At the PBE level, HfWTe8 (100) in P422 (19.8 Å film) shows a mean distance to the nearest neighbour of 2.870 Å, a distance between the film's outermost nuclei of 17.41 Å and a shortest distance between two atoms of 2.840 Å.
According to PBEsol, Pb2ZrTiO6 (010) in Amm2 (8.0 Å film) has a mean distance to the nearest neighbour of 2.013 Å, a distance between the film's outermost nuclei of 7.714 Å and a shortest distance between two atoms of 1.779 Å.
According to PBE+D3(BJ), a nanosheet of TiSSe in P3m1 (1 layer) has a mean distance to the nearest neighbour of 2.456 Å, a height between the outermost atoms of 2.996 Å and a lattice constant a of 3.426 Å.
According to LDA, Si2CGe (100) in Pmn21 (6.7 Å film) has a mean distance to the nearest neighbour of 1.966 Å, a distance between the film's outermost nuclei of 6.155 Å and a shortest distance between two atoms of 1.795 Å.
According to PBE, ullmannite-type PdSbS (001) (12.5 Å film) has a mean distance to the nearest neighbour of 2.508 Å, a distance between the film's outermost nuclei of 10.95 Å and a shortest distance between two atoms of 2.463 Å.
At the PBE+D3(BJ) level, a nanosheet of SnGeS2Se2 in Pm (2 layers) shows a mean distance to the nearest neighbour of 2.523 Å, a height between the outermost atoms of 8.903 Å and a mean spacing of the layers of 5.872 Å.
According to LDA, ordered Ta0.5Nb0.5C (11-20) in P-6m2 (9.2 Å film) has a mean distance to the nearest neighbour of 2.071 Å, a distance between the film's outermost nuclei of 7.872 Å and a shortest distance between two atoms of 2.005 Å.
At the r2SCAN level, SrCd (110) in Pm-3m (16.9 Å film) shows a mean distance to the nearest neighbour of 3.429 Å, a distance between the film's outermost nuclei of 14.49 Å and a shortest distance between two atoms of 3.366 Å.
According to PBE, the (11-20) surface of Al4PBi2Sb in P3m1 (6.5 Å film) has a mean distance to the nearest neighbour of 2.591 Å, a distance between the film's outermost nuclei of 5.142 Å and a shortest distance between two atoms of 2.322 Å.
According to PBEsol, a (111) film of TiPt3 (about 9 Å thick, with Ni for the outermost Pt) has a mean distance to the nearest neighbour of 2.476 Å, a height between the outermost atoms of 6.339 Å and a distance from a replaced site to the nearest atom of the rest of the film of 2.385 Å.
At the PBE level, the (11-20) surface of AlHfN2F in P-6m2 (11.6 Å film) shows a mean distance to the nearest neighbour of 1.876 Å, a distance between the film's outermost nuclei of 12.78 Å and a shortest distance between two atoms of 1.738 Å.
At the PBE+D3(BJ) level, a nanosheet of Sc2SeTe2 in R-3m (3 layers) shows a mean distance to the nearest neighbour of 2.818 Å, a height between the outermost atoms of 26.13 Å and a mean spacing of the layers of 9.720 Å.
According to PBE, AgSbSeTe (11-20) in P3m1 (8.5 Å film) has a mean distance to the nearest neighbour of 2.710 Å, a distance between the film's outermost nuclei of 7.138 Å and a shortest distance between two atoms of 2.610 Å.
According to PBE+D3(BJ), a nanosheet of ordered InSe0.5S0.5 in P63mc (2 layers) has a mean distance to the nearest neighbour of 2.596 Å, a height between the outermost atoms of 13.53 Å and a mean spacing of the layers of 8.249 Å.
According to PBEsol, CdIn2Se4 (101) in I-42m (15.5 Å film) has a mean distance to the nearest neighbour of 2.565 Å, a distance between the film's outermost nuclei of 14.65 Å and a shortest distance between two atoms of 2.468 Å.
According to PBE, the (100) surface of YTeF in P4/nmm (10.1 Å film) has a mean distance to the nearest neighbour of 2.599 Å, a distance between the film's outermost nuclei of 9.603 Å and a shortest distance between two atoms of 2.234 Å.
At the PBEsol level, Fe2Co2PtNi (010) in Amm2 (5.5 Å film) shows a mean distance to the nearest neighbour of 2.468 Å, a distance between the film's outermost nuclei of 3.696 Å and a shortest distance between two atoms of 2.416 Å.
According to PBEsol, TaWN2 (11-20) in P3m1 (4.5 Å film) has a mean distance to the nearest neighbour of 1.994 Å, a distance between the film's outermost nuclei of 3.290 Å and a shortest distance between two atoms of 1.937 Å.
According to PBE, ordered Hf0.5Zr0.5O2 (001) in P21 (5.3 Å film) has a mean distance to the nearest neighbour of 1.985 Å, a distance between the film's outermost nuclei of 4.590 Å and a shortest distance between two atoms of 1.923 Å.
At the PBEsol level, the (110) surface of Li2GaPTe in P4/mmm (7.6 Å film) shows a mean distance to the nearest neighbour of 2.521 Å, a distance between the film's outermost nuclei of 5.481 Å and a shortest distance between two atoms of 2.385 Å.
At the LDA level, ordered In0.5Ga0.5Sb (100) in Pmn21 (8.8 Å film) shows a mean distance to the nearest neighbour of 2.654 Å, a distance between the film's outermost nuclei of 7.396 Å and a shortest distance between two atoms of 2.586 Å.
According to PBE+D3(BJ), a nanosheet of AgSbBr4 in P2/m (2 layers) has a mean distance to the nearest neighbour of 2.808 Å, a height between the outermost atoms of 9.753 Å and a mean spacing of the layers of 6.257 Å.
At the PBEsol level, Fe4Ni (100) in C2/m (5.7 Å film) shows a mean distance to the nearest neighbour of 2.362 Å, a distance between the film's outermost nuclei of 4.655 Å and a shortest distance between two atoms of 2.327 Å.
At the PBE level, FeNiB2 (100) in Pmn21 (9.2 Å film) (remark: doubtful) shows a mean distance to the nearest neighbour of 1.939 Å, a distance between the film's outermost nuclei of 7.725 Å and a shortest distance between two atoms of 1.790 Å.
At the PBEsol level, CuGaS2 (11-20) in P3m1 (7.5 Å film) shows a mean distance to the nearest neighbour of 2.233 Å, a distance between the film's outermost nuclei of 6.437 Å and a shortest distance between two atoms of 2.151 Å.
At the PBE level, ordered W0.5Mo0.5Si2 (010) in P21/m (9.1 Å film) shows a mean distance to the nearest neighbour of 2.540 Å, a distance between the film's outermost nuclei of 6.916 Å and a shortest distance between two atoms of 2.513 Å.
According to PBE+D3(BJ), a nanosheet of ZrTaSnS6 in Cm (1 layer) has a mean distance to the nearest neighbour of 2.504 Å, a height between the outermost atoms of 3.022 Å, a lattice constant a of 3.545 Å and a lattice constant b of 18.95 Å.
According to PBE, the (11-20) surface of In2NP in P3m1 (9.7 Å film) has a mean distance to the nearest neighbour of 2.247 Å, a distance between the film's outermost nuclei of 8.817 Å and a shortest distance between two atoms of 2.080 Å.
At the r2SCAN level, BiSi2NbO8 (100) in I-4m2 (3.4 Å film) shows a mean distance to the nearest neighbour of 1.706 Å, a distance between the film's outermost nuclei of 2.562 Å and a shortest distance between two atoms of 1.607 Å.
According to LDA, the (110) surface of CoAgCu in I4mm (5.5 Å film) has a mean distance to the nearest neighbour of 2.454 Å, a distance between the film's outermost nuclei of 4.036 Å and a shortest distance between two atoms of 2.328 Å.
According to PBE+D3(BJ), a nanosheet of CuAl2S4 in R3m (1 layer) has a mean distance to the nearest neighbour of 2.250 Å, a height between the outermost atoms of 9.127 Å and a lattice constant a of 3.537 Å.
At the LDA level, the (100) surface of monoclinic CoGe in C2/m (5.6 Å film) shows a mean distance to the nearest neighbour of 2.311 Å, a distance between the film's outermost nuclei of 4.298 Å and a shortest distance between two atoms of 2.253 Å.